Calculated properties

orthorhombic gallium sulfide GaS2 (Ima2, #46) was studied in r2SCAN+rVV10, where its density equals 3.29 g/cc, its decomposition energy ΔEd (compound minus competing phases) equals 54 meV per atom and its E_coh equals 3.69 eV per atom.
triclinic calcium iron ruthenium germanide Ca2Fe3RuGe4 (P1, #1) was studied in r2SCAN, where its density equals 6.11 g/cc, its decomposition energy ΔEd (compound minus competing phases) equals 32 meV per atom, its E_coh equals 4.37 eV per atom and its density of states at the Fermi level equals 0.30 per eV per atom.
tetragonal erbium iron phosphide ErFe4P2 (P42/mnm, #136) was studied in r2SCAN, where its density equals 7.87 g/cc, its decomposition energy ΔEd (compound minus competing phases) equals 31 meV per atom and its density of states at the Fermi level equals 0.49 per eV per atom.
Within r2SCAN+U, trigonal Sr2LuMn2FeO9 (P-3c1, #165) is found to have a density of 6.60 g/cc and a decomposition energy ΔEd (compound minus competing phases) of 33 meV per atom.
Within r2SCAN, tetragonal Ca-Ru-Cu compound Ca3RuCu2 (I41/amd, #141) is found to have a density of 4.06 g/cc, a decomposition energy ΔEd (compound minus competing phases) of 38 meV per atom, an E_coh of 3.43 eV per atom and a density of states at the Fermi level of 0.48 per eV per atom.
Al2VO4 (Pmmn) was studied in r2SCAN+U, where its density equals 4.18 g/cc and its decomposition energy ΔEd (compound minus competing phases) equals 41 meV per atom.
monoclinic hafnium selenide Hf2Se3 (Cc, #9) was studied in r2SCAN, where its density equals 8.73 g/cc, its decomposition energy ΔEd (compound minus competing phases) equals 18 meV per atom, its E_coh equals 5.51 eV per atom and its density of states at the Fermi level equals 0.44 per eV per atom.
Within r2SCAN+rVV10, Ti5Te6 (P-31c) (no spin) is found to have a density of 6.53 g/cc, an E_coh of 4.39 eV per atom and a density of states at the Fermi level of 0.825 per eV per atom.
Within r2SCAN+rVV10, tetragonal lanthanum iron sulfide La2FeS4 (I-4m2, #119) is found to have a density of 4.62 g/cc, a decomposition energy ΔEd (compound minus competing phases) of 63 meV per atom, an E_coh of 5.57 eV per atom and a density of states at the Fermi level of 0.26 per eV per atom. Experiment gives La2FeS4 (monoclinic superstructure) a density of 4.98 g/cm³ (X-ray density, X-ray diffraction).
orthorhombic molybdenum sulfide MoS4 (Cmmm, #65) was studied in rev-vdW-DF2, where its density equals 4.33 g/cc, its decomposition energy ΔEd (compound minus competing phases) equals 640 meV per atom and its density of states at the Fermi level equals 0.67 per eV per atom.
L11 PtAg (R-3m) was studied in r2SCAN, where its density equals 15.70 g/cc, its E_coh equals 4.36 eV per atom and its density of states at the Fermi level equals 0.385 per eV per atom.
cubic calcium silver selenide CaAgSe2 (Fd-3m, #227) was studied in r2SCAN, where its density equals 5.32 g/cc, its decomposition energy ΔEd (compound minus competing phases) equals 220 meV per atom, its E_coh equals 3.50 eV per atom and its density of states at the Fermi level equals 1.23 per eV per atom.
Within r2SCAN, Cu3NbO4 (P-1) is found to have a density of 5.48 g/cc, a decomposition energy ΔEd (compound minus competing phases) of 34 meV per atom and an E_coh of 5.20 eV per atom.
V3(PO4)2 (C2/m) was studied in r2SCAN+U, where its density equals 4.27 g/cc.
monoclinic Ag2MnSe3S (P21, #4) was studied in r2SCAN+rVV10, where its density equals 5.89 g/cc, its decomposition energy ΔEd (compound minus competing phases) equals 163 meV per atom and its E_coh equals 3.22 eV per atom.
monoclinic barium yttrium copper oxide BaYCuO3 (P21/m, #11) was studied in r2SCAN, where its density equals 5.64 g/cc, its decomposition energy ΔEd (compound minus competing phases) equals 100 meV per atom and its E_coh equals 5.71 eV per atom.